Computed values

crystal, case, theory, remark, result
conversion of adsorbed CH3C(C)CHC(CH2)CH2 and adsorbed oxygen into adsorbed CH3C(C)CC(CH2)CH2 and adsorbed OH on Ru(10-15), -, r2SCAN+rVV10//rev-vdW-DF2, not checked against measurements, reaction energy (each species adsorbed separately) 0.49 eV
Ge(111) covered by 1 ML Cl (one per top Ge atom), "etch step (*Ge)3GeCl + H(g) → (*Ge)2GeHCl + *Ge• (H• breaking the Ge-Ge back bond), simulation cell with a 1.25 nm² cross-section parallel to the surface", HSE06-D3(BJ)//r2SCAN+rVV10 with a ωB97M-V cluster correction, not checked against measurements; its electronic state is in doubt, reaction energy (from the separated reactants to the product) -0.69 eV
CH* + O* → OH* + C* on the Ir(111) surface, -, rev-vdW-DF2, not checked against measurements, reaction energy (each species adsorbed separately) 0.73 eV
elementary step SiF2CH3* + * → SiFCH3* + F* on Mo3Si(110) with Si termination, -, RPBE//rev-vdW-DF2, not checked against measurements, reaction energy (each species adsorbed separately) 0.11 eV
the reaction CH3CH2CH2* → CH3CHCH2* + H* on N/Ti-terminated TiN(100), -, optB88-vdW//rev-vdW-DF2, not checked against measurements, reaction energy (each species adsorbed separately) 0.68 eV
conversion of adsorbed CH3CHC(O)CHCHCCH and adsorbed oxygen into adsorbed CH2CHC(O)CHCHCCH and adsorbed OH on Mo(110), -, RPBE//rev-vdW-DF2, not checked against measurements, reaction energy (each species adsorbed separately) 0.72 eV
elementary step CH3C(CH2)CH3* + * → CH3C(CH2)CH2* + H* on RuAl(100) with Al termination, -, rev-vdW-DF2, not checked against measurements, reaction energy (each species adsorbed separately) -0.23 eV
reaction C2H2* → 2 CH* on Si-terminated MnP-type RhSi(011) (axes b < a < c), -, r2SCAN+rVV10//rev-vdW-DF2, not checked against measurements, reaction energy (each species adsorbed separately) 1.61 eV
ring opening of adsorbed cyclo[CCH(O)CHCCHCH] to CHCCHCHCCHO* on W(110), -, RPBE//rev-vdW-DF2, not checked against measurements, reaction energy (each species adsorbed separately) -1.79 eV
elementary step SiHI* + * → SiH* + I* on TaSi2(10-12) with Si termination, -, RPBE//rev-vdW-DF2, not checked against measurements; the surface itself rearranges, reaction energy (each species adsorbed separately) -0.34 eV
*CH2CH(CH2)O → *CH2CH(CH)O + *H over Rh(211), -, RPBE//rev-vdW-DF2, not checked against measurements, reaction energy (each species adsorbed separately) -0.01 eV
"loss of one Cl atom from adsorbed SiClI to the Co/Si-terminated CoSi(100) surface, leaving SiI* and Cl*", -, rev-vdW-DF2, not checked against measurements, reaction energy (each species adsorbed separately) -0.06 eV
reaction Ni(Cp)* → Ni(cyclo[CCHCHCHCH])* + H* on Ni/Si-terminated NiSi(111), -, r2SCAN+rVV10//rev-vdW-DF2, this method puts whole depositions too far uphill, reaction energy (each species adsorbed separately) -0.31 eV
"H-containing amorphous SiBCN (8 at.% H, simulated as Si28B24N54C8H10)", "reaction Si-N + H2O → Si-OH + H-N of one molecule with one Si-N bond, mean value for 3 representative bonds", PBE0-D3(BJ) on r2SCAN+rVV10 geometries, the same calculation in r2SCAN+rVV10 missed its lab check on reaction energies; the glass is a bond-switching model; this glass's gap and easiest reactions may be those of defects; many such bonds gave no path; at some sites the attacked bond doesn't fully break, "reaction energy (from the free gas and the empty glass, negative if favourable) 0.73 eV"
reaction of adsorbed TiBr4 with adsorbed H to give adsorbed TiBr3 and adsorbed HBr on Al-terminated γ-TiAl(110), -, optB88-vdW//rev-vdW-DF2, this method puts whole depositions too far uphill, reaction energy (each species adsorbed separately) 2.01 eV
"Cu (111), bare", "reaction [C5H4N]* + MoO2Cl2 → Cl* + [C5H4N]MoO2Cl* at a full inhibitor layer of pyridine (bound by pyridine → C5H4N* + ½ H2; 4.7 per nm²), cell footprint 1.48 nm²", optB88-vdW//r2SCAN+rVV10, not checked against measurements, reaction energy (from the separated reactants to the adsorbed products) 0.36 eV
"SiH2N(CH3)2(ads) → N(CH3)2(ads) + SiH2(ads) on C49-TiSi2(021) (Si termination, a < c < b)", -, rev-vdW-DF2, not checked against measurements, reaction energy (each species adsorbed separately) -0.27 eV
the reaction Al(N(CH3)2)I2* → AlI2* + N(CH3)2* on Al-terminated Al3Ti(110), -, r2SCAN+rVV10//rev-vdW-DF2, this method puts whole depositions too far uphill, reaction energy (each species adsorbed separately) 0.20 eV
"Al2O3(0001) (α phase, bare surface)", "etch step *AlF2 + HF(g) → *AlF2-F + H (on 1 O) (HF splitting its H-F bond; once the site has reacted with 2 HF), simulation cell with a 1.37 nm² cross-section parallel to the surface", ωB97M-V//r2SCAN+rVV10, not checked against measurements, reaction energy (from the separated reactants to the product) -3.42 eV
"non-crystalline RuO2 skin on Ru(0001) carrying 3.8 OH groups per nm² (native oxide of ruthenium, modelled)", "reaction O-H* + TiCl4 → O-TiCl3* + HCl, cell footprint 1.57 nm²", rev-vdW-DF2//r2SCAN+rVV10, not checked against measurements; a structure isn't fully relaxed; its electronic state is in doubt; one patch of a glass that a learned potential made; other bonds change too, reaction energy (from the separated reactants to the adsorbed products) -0.68 eV; reaction energy (from the separated reactants to the separated products) -0.36 eV
the reaction CH3C(CH2)NCCH2* → CH3C(CH)NCCH2* + H* on Si-terminated CoSi2(111), -, r2SCAN+rVV10//rev-vdW-DF2, not checked against measurements, reaction energy (each species adsorbed separately) -0.35 eV
"HCHO_ad → HCO_ad + H_ad on PtSi (011) (Si-terminated, axes b < a < c)", -, optB88-vdW//rev-vdW-DF2, not checked against measurements, reaction energy (each species adsorbed separately) 0.55 eV
"hydroxylated hexagonal La2O3(0001), with 10.0 OH per nm²", "reaction O-H* + SiMe3(NMe2) → O-SiMe3* + HNMe2 (SiMe3(NMe2) = (dimethylamino)trimethylsilane), 1.20 nm² cell", optB88-vdW//r2SCAN+rVV10, "not checked against measurements; the slab has a lower form; the surface has many forms, and lower ones may exist", reaction energy (from the separated reactants to the adsorbed products) -1.87 eV; reaction energy (from the separated reactants to the separated products) -1.14 eV; desorption energy of the gaseous product 0.73 eV
clean w-ZnO(10-10), "etch step PF3(g) → F (on 2 Zn) + PF2 (on 1 O and 1 Zn) (PF3 breaking its P-F bond), computational cell spanning 1.34 nm² in the surface plane", r2SCAN+rVV10, not checked against measurements, reaction energy (from the separated reactants to the product) -1.61 eV
decomposition of the SiN adsorbate to N and Si adatoms on mixed Al/Co-terminated CoAl(110), -, r2SCAN+rVV10//rev-vdW-DF2, not checked against measurements; the slab's lower magnetic state isn't used, reaction energy (each species adsorbed separately) -0.32 eV
amorphous Ga2O3 network, "reaction Ga-O + H2O → Ga-OH + H-O of one molecule with one Ga-O bond, for one representative 1.84 Å Ga–O bond, attacked Ga coordinated by 5 O, leaving O by 3 Ga, at 99° and 129° to the breaking bond", PBE0-D3(BJ) on r2SCAN+rVV10 geometries, the same calculation in r2SCAN+rVV10 missed its lab check on reaction energies; a learned potential made the glass; other bonds change too; the search is unsure in glasses with a metal; the attacked bond doesn't fully break, "reaction energy (from the free gas and the empty glass, negative if favourable) -0.25 eV"
elementary step *BN → *B + *N on the Si-terminated (111) surface of NiSi2, -, r2SCAN+rVV10//rev-vdW-DF2, not checked against measurements, reaction energy (each species adsorbed separately) 2.49 eV
surface step IrHF5* + H* → IrF5* + H2* on the Al/Ir-terminated (110) face of IrAl, -, r2SCAN+rVV10//rev-vdW-DF2, this method puts whole depositions too far uphill, reaction energy (each species adsorbed separately) 0.44 eV
Si(111) with a monolayer of H (one on each outermost Si atom), "etch step (*Si)Si(OH)3 + H2O(g) + NH3(g) → *SiH + NH3(g) + Si(OH)4(g) (H2O breaking the last Si-Si back bond, with NH3 as the proton's relay; once the site has reacted with 2 H2O), computational cell spanning 1.15 nm² in the surface plane", r2SCAN+rVV10, not checked against measurements; may include the relief of strain in an etched pit, "reaction energy (from the separated reactants to the separated products) -1.39 eV; reaction energy (from the separated reactants to the adsorbed products, before desorption) -2.00 eV; desorption energy of both gaseous products 0.61 eV"
"F-covered monoclinic ZrO2(-111), 18.0 F atoms/nm²", "ligand transfer F* + SiCl2(CH3)2 → Cl* + SiFCl(CH3)2, which hands Cl to a top Zr atom (originally bonded to 5 F and 3 O), simulation cell with a 1.33 nm² cross-section parallel to the surface", RPBE//r2SCAN+rVV10, "not checked against measurements; the product has a lower form; the starting site has a lower form; the surface is metastable, as it has a lower form", reaction energy (from the separated reactants to the separated products) 1.11 eV; desorption energy of the gaseous product 0.12 eV
amorphous SiO2 surface with an OH density of 4.1 nm⁻², "reaction MoF6 → MoF5* + F* at a full inhibitor layer of (dimethylamino)trimethylsilane (bound by SiMe3(NMe2) + H* → SiC3H9* + C2H7N; 2.8 per nm²), cell footprint 1.45 nm²", HSE06-D3(BJ)//r2SCAN+rVV10, not checked against measurements; one patch of a glass that a learned potential made; the slab has a lower form, reaction energy (from the separated reactants to the adsorbed products) 0.33 eV
amorphous Hf2Si2O5N2 network, "reaction Si-O + H2O → Si-OH + H-O of one molecule with one Si-O bond, mean value for 3 representative bonds", r2SCAN on r2SCAN+rVV10 geometries, the same calculation in r2SCAN+rVV10 missed its lab check on reaction energies; a learned potential made the glass; the search is unsure in glasses with a metal; at some sites the attacked bond doesn't fully break, "reaction energy (from the free gas and the empty glass, negative if favourable) 0.74 eV"